Calculated properties

Crystal	Symmetry	Functional	Result	experimental value
HfO$_2$	Pca2$_1$, #29	PBE	ρ$_{calc}$ 10.21 g/cm³; E$_{compound}$ − E$_{competing}$ phases 31 meV atom⁻¹; E$_{coh}$ per atom 7.65 eV/atom	HfO2 (phase not stated): density = 10.108 g/cm³ (X-ray diffraction), cohesive energy = 7.815 eV per atom (heats of formation)
Rb$_2$SnBr$_6$	C2/m, #12	vdW-DF3-opt2	ρ$_{calc}$ 4.29 g/cm³	-
YFe$_6$Al$_6$	Immm, #71	r2SCAN	ρ$_{calc}$ 5.27 g/cm³; E$_{compound}$ − E$_{competing}$ phases -1 meV atom⁻¹; E$_{coh}$ per atom 4.46 eV/atom; electronic density of states at the Fermi level N(E$_F$) 0.45 per eV per atom	-
Fe$_2$(NH$_3$)$_2$N$_3$H$_3$	R32, #155	r2SCAN	ρ$_{calc}$ 2.10 g/cm³; E$_{compound}$ − E$_{competing}$ phases 113 meV atom⁻¹; E$_{coh}$ per atom 3.57 eV/atom	-
BeCo$_2$O$_4$	Pnma, #62	r2SCAN+U	ρ$_{calc}$ 5.58 g/cm³; E$_{compound}$ − E$_{competing}$ phases 8 meV atom⁻¹	-
K$_2$BiBr$_6$	P2$_1$/c, #14	r2SCAN+rVV10	ρ$_{calc}$ 4.25 g/cm³; E$_{compound}$ − E$_{competing}$ phases 66 meV atom⁻¹; E$_{coh}$ per atom 2.70 eV/atom; electronic density of states at the Fermi level N(E$_F$) 0.69 per eV per atom	-
BaB$_2$C$_2$	I4/mcm, #140	r2SCAN	ρ$_{calc}$ 4.57 g/cm³; E$_{compound}$ − E$_{competing}$ phases 7 meV atom⁻¹	-
NpNi	Fd-3m, #227	r2SCAN	ρ$_{calc}$ 16.41 g/cm³; E$_{compound}$ − E$_{competing}$ phases -42 meV atom⁻¹; E$_{coh}$ per atom 4.78 eV/atom	-
NaLi$_2$Zn$_3$P$_3$	R3m, #160	r2SCAN	ρ$_{calc}$ 3.77 g/cm³; E$_{compound}$ − E$_{competing}$ phases 66 meV atom⁻¹; E$_{coh}$ per atom 2.65 eV/atom	-
CaAgN	Fddd, #70	r2SCAN+rVV10	ρ$_{calc}$ 5.51 g/cm³; E$_{coh}$ per atom 3.81 eV/atom	-
Rb$_2$RuO$_4$	Pnma, #62	r2SCAN	ρ$_{calc}$ 4.01 g/cm³; E$_{compound}$ − E$_{competing}$ phases -61 meV atom⁻¹; E$_{coh}$ per atom 4.21 eV/atom	-
RhSiB	F-43m, #216	r2SCAN	ρ$_{calc}$ 6.17 g/cm³; E$_{coh}$ per atom 5.26 eV/atom; electronic density of states at the Fermi level N(E$_F$) 0.49 per eV per atom	-